Simulation summary

We ran r2SCAN on r2SCAN+rVV10 geometries on a C atom (bonded to H, 2 C and Co, and to Ti of the surface; C-C 1.45 Å, C-Co 2.00 Å, C-surface Ti 2.45 Å) of intact adsorbed CoCp2 on clean C54 TiSi₂(001) surface (coverage 0.64 per nm²) (remark: the thin slab distorts; the surface is metastable, as it has a lower form; partly dissociated, with a bond stretched by over 18%) and found that its initial-state Bader charge of C (no core hole) is -0.32 e, its Bader charge on C in the core-hole state, including the charge of the hole is -1.25 e and its adsorbate Bader electron gain in the core-hole state (overstates charge transfer) is 0.68. When a C atom (bonded to H and 2 C; C-C 1.37 to 1.44 Å) of intact adsorbed pyrrole on dried amorphous SiO₂ substrate with exposed, strained silicon sites and 1.4 × 10¹⁴ free OH groups per cm² (coverage 0.69 per nm²) is calculated with r2SCAN on r2SCAN+rVV10 geometries (remark: one small patch, and a learned potential made the glass; the surface is metastable, as it has a lower form; less sure, as electrons probably drifted into a level that the hole pulls down), the Bader charge on C in the core-hole state, including the charge of the hole is -1.18 e and the adsorbate Bader electron gain in the core-hole state (overstates charge transfer) is 0.15. We ran r2SCAN on r2SCAN+rVV10 geometries on a C atom (bonded to 2 H, C and Zn, and to Al of the surface; C-C 1.54 Å, C-Zn 2.02 Å, C-surface Al 2.31 Å) of intact adsorbed ZnEt2 on bare α-Al2O3(0001) (coverage 0.73 per nm²) (remark: at best metastable, as a reacted form is lower) and found that its initial-state Bader charge of C (no core hole) is -0.46 e, its Bader charge on C in the core-hole state, including the charge of the hole is -1.22 e and its adsorbate Bader electron gain in the core-hole state (overstates charge transfer) is 0.17. We ran r2SCAN on r2SCAN+rVV10 geometries on a C atom (bonded to O and W; one of 3 alike) of intact adsorbed W(CO)6 on adsorbate-free Ru (0001) facet (coverage 0.99 per nm²) (remark: at best metastable, as a reacted form is lower) and found that its initial-state Bader charge of C (no core hole) is 0.87 e, its Bader charge on C in the core-hole state, including the charge of the hole is 0.19 e, its adsorbate Bader electron gain in the core-hole state (overstates charge transfer) is 0.93 and its spread of the C 1s initial-state shifts across like atoms (highest minus lowest) is 0.17 eV. When a C atom (bonded to 3 H and Pt; 5.4 Å above the adsorbate-free surface's top heavy atom) of intact adsorbed Pt(MeCp)Me3 on Ir(111)-(2×2) with 0.25 ML of O in fcc sites (coverage 0.98 per nm²) is calculated with r2SCAN on r2SCAN+rVV10 geometries (remark: a charge-transfer final state, so the main line may lie higher), the Bader charge on C in the core-hole state, including the charge of the hole is -1.04 e and the adsorbate Bader electron gain in the core-hole state (overstates charge transfer) is 0.78. When a C atom (bonded to 2 H and 2 C; one of 2 alike) of intact adsorbed BuNH2 on a-HfO₂ with OH coverage of 6.7 nm⁻² (coverage 0.84 per nm²) is calculated with r2SCAN on r2SCAN+rVV10 geometries (remark: one small patch, and a learned potential made the glass), the initial-state Bader charge of C (no core hole) is 0.07 e, the Bader charge on C in the core-hole state, including the charge of the hole is -1.07 e and the adsorbate Bader electron gain in the core-hole state (overstates charge transfer) is 0.09. When a C atom (in C7H18NSi, which has no bond to the surface; bonded to 2 H and 2 C; one of 2 alike) of reacted trimethyl(pyrrolidino)silane (turned into C7H18NSi (with H from the slab, with no bond to the surface)) on TiN(111) with a mixed O/OH termination (O:OH = 2:1) filling all sites of the next N layer (coverage 1.08 per nm²) is calculated with r2SCAN on r2SCAN+rVV10 geometries (remark: an idealized termination; other products may be lower; the hole is probably overscreened in this small cell; a charge-transfer final state, so the main line may lie higher), the Bader charge on C in the core-hole state, including the charge of the hole is -1.09 e and the adsorbate Bader electron gain in the core-hole state (overstates charge transfer) is 0.60. When the bound C–vacancy pair, with the vacancy on the Ti site, in Al₃Ti (space group I4/mmm) (C next to 4 Al and 1 Ti) is calculated with r2SCAN meta-GGA, the q_Bader(C) is -2.82 e and the V_Bader(C) is 19.4 Å³. When a C atom (bonded to 3 H and Al, and to Ru of the surface; one of 2 alike) of intact adsorbed AlMe3 on clean RuAl(110) surface (coverage 1.00 per nm²) is calculated with r2SCAN on r2SCAN+rVV10 geometries, the initial-state Bader charge of C (no core hole) is -0.59 e, the Bader charge on C in the core-hole state, including the charge of the hole is -1.27 e and the adsorbate Bader electron gain in the core-hole state (overstates charge transfer) is 0.58. We ran r2SCAN on r2SCAN+rVV10 geometries on a C atom (in C2H3O; bonded to O and C, and to Ta of the surface) of reacted acetic acid (split into C2H3O (on Ta) and OH (on Ta)) on bare cubic TaN(100), distorted (coverage 0.65 per nm²) (remark: the thin slab distorts; the surface is metastable, as it has a lower form; other products may be lower) and found that its initial-state Bader charge of C (no core hole) is 0.44 e, its Bader charge on C in the core-hole state, including the charge of the hole is -0.43 e and its adsorbate Bader electron gain in the core-hole state (overstates charge transfer) is 1.12. We ran r2SCAN on r2SCAN+rVV10 geometries on a C atom (in C5H7O; bonded to 2 C, and to Si of the surface) of reacted acetylacetone (enol) (split into C5H7O (on Si) and OH (on Si)) on clean (100) surface of silicon with p(2×2) ordering of buckled dimers (coverage 0.85 per nm²) (remark: other products may be lower) and found that its initial-state Bader charge of C (no core hole) is -0.71 e. We ran r2SCAN on r2SCAN+rVV10 geometries on a C atom (bonded to 3 H and C; one of 2 alike) of intact adsorbed AlMe2(OiPr) on adsorbate-free Mo (110) facet (coverage 0.89 per nm²) (remark: at best metastable, as a reacted form is lower) and found that its initial-state Bader charge of C (no core hole) is 0.05 e, its Bader charge on C in the core-hole state, including the charge of the hole is -1.11 e, its adsorbate Bader electron gain in the core-hole state (overstates charge transfer) is 0.44 and its spread of the C 1s initial-state shifts across like atoms (highest minus lowest) is 0.15 eV.